Q: What does DFT-r2SCAN give for MoPt (Pmma)?
A: The mean density of states in a window of roughly ±0.2 eV centred on EF is 0.650 states/eV per atom, the avg. Fermi velocity vF is 4.069 10⁵ m/s, the shear modulus (VRH average) is 149.3 GPa, the aggregate Young's modulus Y (VRH) is 383.6 GPa, the Poisson's ratio (Voigt–Reuss–Hill average) is 0.285 and the longitudinal acoustic velocity (polycrystalline average) is 5.582 km s⁻¹.